Calculated properties

gaseous Pt(NH2)(acac), name: (acetylacetonato)(amido)platinum by binary-encounter-Bethe (BEB) theory on G0W0 levels//ωB97X-D3(BJ) (remark: not checked against measurements) → ⟨σ_ion v⟩ for Maxwellian electrons at kT_e = 2 eV 1.3e-15 m³/s, ⟨σ_ion v⟩ for Maxwellian electrons at kT_e = 3 eV 7.9e-15 m³/s, ⟨σ_ion v⟩ for Maxwellian electrons at kT_e = 5 eV 4.3e-14 m³/s, ⟨σ_ion v⟩ for Maxwellian electrons at kT_e = 10 eV 2e-13 m³/s
amorphous Al2O3 on amorphous InGaZn4O7, O atom (bonded to 1 H at 0.96 Å, 1 Al at 1.90 Å and 1 In at 2.26 Å; bonded to the added H; 1.2 Å into the amorphous Al2O3 from the interface) at an O vacancy with added 2 H (charge +2; 0.1 Å into the amorphous Al2O3 from the interface) in a stack by HSE06 ΔSCF (remark: atoms' shifts narrowly missed their lab check; one small model of the interface; includes a wider rearrangement of the stack; atoms move off their sites) → EB − ⟨EB⟩ for O 1s (average taken inside the amorphous Al₂O₃ without the defect) 1.58 eV
rutile SnO₂, point defect Oᵢ, net spin 1 μB at charge +1 and 0 μB at charge 0 by DFT-r2SCAN (remark: one charge would lose its carrier to a band; this method missed its lab check) → (+/0) CTL above the VBM -0.01 eV, (+/0) CTL below the CBM 1.79 eV
orthorhombic Sb2Se3 (Pnma), interstitial Mo by r²SCAN+rVV10 with HSE06 band edges (remark: a lower state may be missing; less sure for a partly filled d or f shell; a charge may not be stable) → (5+/4+) CTL above the VBM 0.29 eV, (5+/4+) CTL below the CBM 1.12 eV, (4+/3+) CTL above the VBM 0.33 eV, (4+/3+) CTL below the CBM 1.08 eV, (2−/3−) CTL above the VBM 1.18 eV, (2−/3−) CTL below the CBM 0.23 eV
amorphous In-Ga-Zn oxide (In:Ga:Zn = 3:1:1), O atom (of a hydroxyl; neighbours In at 2.21 Å (which has 6 O), In at 2.23 Å (6 O), In at 2.29 Å (6 O); H at 0.972 Å; 0.97 Å from the defect) at interstitial H (charge +1; as a hydroxyl; nearest metals In at 2.6 Å, In at 2.6 Å, In at 2.6 Å, Ga at 2.7 Å and In at 2.8 Å) by DFT-r2SCAN (remark: such values missed their lab check; a learned potential made the glass; includes a lasting rearrangement of the glass) → ¹⁷O NMR quadrupolar coupling parameter C_Q -6.26 MHz, quadrupolar asymmetry 0.64
the product complex of the gas-phase ligand exchange InH(CH3)2 + BH3 → InH2(CH3) + BH2CH3, singlet by PBE0-D3(BJ)//ωB97X-D3(BJ) (remark: not checked against measurements) → enthalpy relative to the separated reactants at 298 K -159.0 kJ mol⁻¹
the aqueous cleavage of the Si-N bond of Si(OH)3-NHSiH3 (a cluster model of silicon nitride) by HF2⁻, 4 further explicit waters, etchant at 1 mol/L, associative path by r²SCAN-D4/SMD//B3LYP-D4 (remark: this method missed its lab check) → Gibbs free energy of the product complex relative to the separated reactants at 25 °C -45.7 kJ mol⁻¹
GaN, Li_Ga–S_N, charge +1, spin 1, about Cs symmetry, nucleus: Ga with 3 N at 1.91 to 1.93 Å and 1 S at 2.29 Å, 4.87 Å from the atom with the most spin by PBEsol on HSE06 geometries (remark: the isotropic part lacks core polarization) → ⁶⁹Ga isotropic hyperfine coupling -7.75 MHz, b(⁶⁹Ga) (axial hf term, A∥ = a + 2b) 1.22 MHz
the aqueous cleavage of the In-N bond of InF2(H2O)-NHIn(OH)2(H2O) (a cluster model of InN) by F⁻, 3 further explicit waters, etchant at 1 mol/L, a path on which the metal first binds the new group by LC-ωPBE-D3(BJ)/SMD//B3LYP-D4 (remark: this method missed its lab check; includes the metal's uptake of water; the metal may hold too few waters; forms with a further bridge, which can be much lower, were left out) → G_rel of the reactant complex (RC) at 25 °C, with the infinitely separated reactants set to zero -27.8 kJ mol⁻¹, G_rel of the 1st TS (forming In–F bond, 25 °C, zero at separated reactants) 2.8 kJ mol⁻¹, Gibbs energy with respect to the infinitely separated reactants of the intermediate with the bond intact and a new group other than water coordinated to the metal at 25 °C -36.8 kJ mol⁻¹, ΔG‡(TS2) with respect to the separated reactants for In–N bond scission at 25 °C 42.7 kJ mol⁻¹, Gibbs free energy of the product complex relative to the separated reactants at 25 °C -42.7 kJ mol⁻¹
Pd at the Σ5 (001) twist boundary in face-centred cubic Cu, one solute atom per 0.64 nm² by DFT-PBEsol (remark: only its sign in r2SCAN was checked against measurements) → change in Griffith work of interfacial separation per solute atom (Rice-Wang, negative if embrittling), solute at the energetically preferred site on either fracture surface 0.23 eV
nucleophilic cleavage of the Si–Br bond in Si(SiH₃)₃–Br (a cluster model for Si following a halogen etch) by the F⁻ anion in aqueous media, 2 further explicit waters, etchant at 1 mol/L, associative path by r²SCAN-D4/SMD//B3LYP-D4 (remark: this method missed its lab check; rough, as its top isn't a saddle) → ΔG‡ at 25 °C (maximum rise in G from the reactants or any prior minimum) 27.5 kJ mol⁻¹, log10 of the per-bond transition state theory rate in s⁻¹ at 25 °C in 1 M etchant 8.0
Ru₂Al₃ (I4/mmm), bound C–vacancy pair, with the vacancy on the Al site,, the lowest of the inequivalent Al sites, C next to 4 Ru and 1 Al, including the vacancy's formation, C taken from diamond, removed Al referred to the pure element by DFT-r2SCAN (remark: not checked against measurements) → energy of solution ΔE_sol (ZPE not included) 2.76 eV
gaseous Zr(NH2)2, name: diamidozirconium by binary-encounter-Bethe (BEB) theory on Hartree-Fock orbitals with an ωB97M-V threshold (remark: not checked against measurements; its ionization threshold is unsure; a ground state's spin is unsure; spin-contaminated) → ⟨σ_ion v⟩ for Maxwellian electrons at kT_e = 2 eV 2.3e-15 m³/s, ⟨σ_ion v⟩ for Maxwellian electrons at kT_e = 3 eV 9e-15 m³/s
single Co adatom on bare rutile TiO2(110) by rev-vdW-DF2 (remark: the same calculation in r2SCAN+rVV10 missed its lab check on metal adatoms; the adatom is metastable, as it's lower once it enters or rearranges the surface; depends on the slab's thickness) → E_ads (vs. isolated atom, negative = bound) -2.814 eV
ordered Mg₀.₂₅Zn₀.₇₅Se (P4̄3m), point defect P_Zn, an ordered alloy, with the pure elements as reservoirs by rev-vdW-DF2 with HSE06 band edges (remark: not checked against measurements) → formation energy (EF = Eg/2) 2.99 eV, energetically most favorable charge state, Fermi level halfway between VBM and CBM 1 e
single interstitial Mo atom in a-Y₂O₃, charge 0, mean over cells' lowest sites by r²SCAN+rVV10 on r²SCAN geometries (remark: not checked against measurements; a learned potential made the glass; charge or spin leaves the guest in some cells; the glass settled further in some cells) → solution energy referenced to bulk Mo 3.34 eV, dissolution energy with respect to a free Mo atom -2.64 eV
antipolar o-Hf₀.₅Zr₀.₅O₂ (Pbca) with 3.12% Be cation substitution compensated by 1.56% vacancies on the O sublattice, clamped to the polar phase's (001) plane at +2% biaxial strain, in its own lowest orientation, one quasi-random Zr16Hf15BeO63 cell by DFT-r2SCAN (remark: not checked against measurements) → smallest of the three pseudocubic lattice parameters 4.951 Å, middle pseudocubic lattice parameter 5.150 Å, longest pseudocubic lattice constant 5.366 Å
monoclinic HfO2 (P21/c), vacancy of O next to interstitial H, on the O site with 3 Hf neighbours at a mean 2.08 Å, net spin 0 μB at charge +3 and 1 μB at charge +2 by DFT-r2SCAN (remark: one charge is never the lowest (negative U); the pair isn't bound at some charges; from an extrapolated curve; such barriers missed their lab check, and real ones can be far lower) → classical thermal barrier for electron capture from the 1D configuration-coordinate model, starting charge state +3 0.11 eV
HfZrO4 (Pc), Ti on Hf's site next to Y on Zr's site, polar orthorhombic phase, Hf and Zr in alternate (001) planes, charge 0, spin 1/2, about C1 symmetry, nucleus: Y with 8 O at 2.16 to 3.02 Å, part of the defect, 2.38 Å from the atom with the most spin by PBEsol on HSE06 geometries (remark: hardly checked against measurements for such a metal; a lower, rearranged state exists; the isotropic part lacks core polarization) → A_iso(⁸⁹Y) 0.52 MHz, ⁸⁹Y dipolar hyperfine coupling constant T (A∥ = A_iso + 2T) -0.47 MHz
pristine MgO(100), one impact of a neutral 15 eV Ar atom, incident along the normal, aimed at a point 0.1 Å from the highest atom, which is O, on a line that passes 0.09 Å from O at the top and 0.10 Å from Mg 2.1 Å below the top, slab at 0 K, at the moment of the greatest force on the projectile by r²SCAN molecular dynamics (remark: one trajectory, not a mean) → total force on the impinging particle 15.6 eV/Å, distance r from the incident particle to the nearest O atom 1.80 Å, projectile depth below the topmost host atom (negative if above) -1.48 Å
gaseous RuMeCl3, name: trichloro(methyl)ruthenium by binary-encounter-Bethe (BEB) theory on G0W0 levels//ωB97X-D3(BJ) (remark: not checked against measurements; a ground state's spin is unsure) → total electron-impact ionization cross section at 70 eV 19.1 Å², total electron-impact ionization cross section at 100 eV 18.5 Å², total electron-impact ionization cross section at 200 eV 14.5 Å², total electron-impact ionization cross section at 500 eV 8.45 Å², total electron-impact ionization cross section at 1000 eV 5.10 Å²
In₂O₃ (amorphous), In atom (bonded to 5 O; 3.25 Å from the defect) at interstitial H (charge -1; as a hydroxyl; nearest metals In at 2.6 Å, In at 2.7 Å, In at 2.7 Å, In at 2.8 Å and In at 2.9 Å) by HSE06 on r²SCAN geometries (remark: such values missed their lab check, which had only other elements; a learned potential made the glass; it may ionize in a larger cell; metals trap two of the electrons, and in HSE06 such forms are almost never as stable as charge +1; includes a lasting rearrangement of the glass) → ¹¹⁵In C_Q 193 MHz
S at a subsurface interstitial site of W(100), 1.2 S atoms/nm², most stable site 2.15 to 4.3 Å deep by BEEF-vdW on rescaled rev-vdW-DF2 geometries (remark: the same calculation in rev-vdW-DF2 missed its lab check on pure metals; a host atom moved far off its site) → energy of absorption of sulfur with respect to gaseous H₂S minus H₂ (negative when exothermic) 3.15 eV, E − E(S on surface) 6.13 eV
the aqueous cleavage of the Sc-O bond of ScCl2(H2O)-OSc(OH)2(H2O) (a cluster model of Sc2O3) by acid hydrolysis with H3O⁺, 3 further explicit waters, etchant at 1 mol/L, hydrolysis by ωB97M-V/SMD//B3LYP-D4 (remark: this method missed its lab check; the change with temperature is unreliable; the metal has fewer neighbors than in many solids, so may react far more easily than its film; the metal may hold too few waters; ωB97M-V's barriers on metals are below measured ones; forms with a further bridge, which can be much lower, were left out) → ΔG‡ at 80 °C (maximum rise in G from the reactants or any prior minimum) 60.8 kJ mol⁻¹, log10 of the per-bond transition state theory rate in s⁻¹ at 80 °C in 1 M etchant 3.9, ΔG‡ at 160 °C (maximum rise in G from the reactants or any prior minimum) 63.2 kJ mol⁻¹, log10 of the per-bond transition state theory rate in s⁻¹ at 160 °C in 1 M etchant 5.3
gaseous Sn(SiH3)2, name: bis(silyl)tin by binary-encounter-Bethe (BEB) theory on G0W0 levels//ωB97X-D3(BJ) (remark: this method missed its lab check) → total electron ionization (EI) cross-section maximum 15.1 Å²
non-crystalline In-Ga oxide of metal composition In:Ga = 1:1, Ga atom (neighbours O at 1.86, 1.89, 1.97 and 2.16 Å; H at 1.65 Å; nearest metal In at 2.90 Å; 1.65 Å from the defect) at an O vacancy holding two H (charge 0; as two H on metals; the missing O was bonded to 2 In and 2 Ga; nearest metals Ga at 2.2 Å, Ga at 2.2 Å, In at 2.3 Å, In at 2.8 Å and In at 3.4 Å) by r²SCAN ΔSCF (remark: not checked against measurements; a learned potential made the glass) → core-electron binding energy shift ΔCEBE of Ga 2p from the Ga mean in the defect-free film -0.33 eV
CH₂CN* dissociation to CHCN* + H* on the HfN(100) surface exposing both Hf and N by rev-vdW-DF2 (remark: not checked against measurements) → surface reaction energy ΔE, each adsorbate in its own cell 0.14 eV
amorphous In-Ga-Zn oxide (In:Ga:Zn = 2:1:3), O atom (neighbours Zn at 2.01 Å (which has 4 O), Zn at 2.09 Å (5 O), In at 2.16 Å (6 O), In at 2.30 Å (6 O)), defect-free, quenched sample 1, 1 eV broadening, energy scale calibrated to ZnO's measured peak by r²SCAN with half a core hole (remark: such values missed their lab check; a learned potential made the glass) → O K-edge onset energy (σ = 0.25 Mb) 531.64 eV, normalized first moment of the O K-edge XAS spectrum over 528–548 eV 538.05 eV, O K-edge NEXAFS peak position (1st of 2) 534.1 eV, absorption peak position E_peak at the O K edge (peak 2 of 2) 539.2 eV
Al2Sc (Fd-3m), free-standing 1.09 nm thick (111) film, 9 atomic layers, both faces Al-terminated and cut 1.64 Å above the next Sc layer, 300 K, current along [1-21] by RPBE on rescaled r²SCAN geometries (remark: not checked against measurements) → ballistic Landauer conductance per width 7.39 G₀/nm, ballistic conductance per unit area 0.519 ×10¹⁵ S/m², per-area ballistic conductance ratio (G/A)/(G/A)_bulk 0.968, conductivity normalised by its bulk value at the same constant τ 0.953
bare TiN(100), one impact of a neutral 25 eV Kr atom, incident along the normal, on a line that passes 1.08 Å from N at the top and 1.12 Å from Ti 0.2 Å below the top, slab at 0 K, depths below the host's highest atom, negative above it by r²SCAN molecular dynamics (remark: one trajectory, not a mean) → potential energy change at 261.1 fs 6.37 eV
non-crystalline In-Ga oxide of metal composition In:Ga = 1:5, O atom (neighbours Ga at 1.84 Å (which has 4 O), Ga at 1.98 Å (3 O), In at 2.22 Å (6 O); 3.14 Å from the defect) at an O vacancy (charge 0; the missing O was bonded to 1 In and 2 Ga; nearest metals In at 1.8 Å, Ga at 1.8 Å, Ga at 3.0 Å, Ga at 3.1 Å and Ga at 3.5 Å) by HSE06 ΔSCF on r²SCAN geometries (remark: not checked against measurements; a learned potential made the glass) → core-electron binding energy shift ΔCEBE of O 1s from the O mean in the defect-free film -0.39 eV
non-crystalline In-Ga oxide of metal composition In:Ga = 2:1, In atom (neighbours O at 2.07, 2.11, 2.30, 2.30 and 2.55 Å; H at 1.76 Å; nearest metal In at 3.03 Å; 1.76 Å from the defect) at an O vacancy holding one H (charge -1; as H on metal; the missing O was bonded to 2 In and 1 Ga; nearest metals In at 1.6 Å, Ga at 1.8 Å, In at 2.2 Å, In at 3.5 Å and In at 3.5 Å) by DFT-r2SCAN (remark: not checked against measurements; a learned potential made the glass; it may ionize in a larger cell; metals trap two of the electrons, and in HSE06 such forms are almost never as stable as charge +1; without the cell's charged background, about 0.2 eV higher per unit of positive charge; with the core hole its sign may differ) → initial-state ΔBE(In 1s) vs. the In mean in the defect-free film 0.20 eV, In 1s binding energy shift in the initial-state approximation, relative to the same atom without the defect 0.56 eV